Computed values

HSE06 hybrid DFT predicts that Si hopping along O-Si⁴⁺-O at a Si(001)/SiO2 interface, model A (around 18: Si-O-Si 144° and 154°) has a defect formation energy E_form, taking the atom in crystalline silicon as the reference of 2.92 eV, a reaction energy ΔE for the diffusion step of 1.30 eV and a migration barrier of 2.01 eV.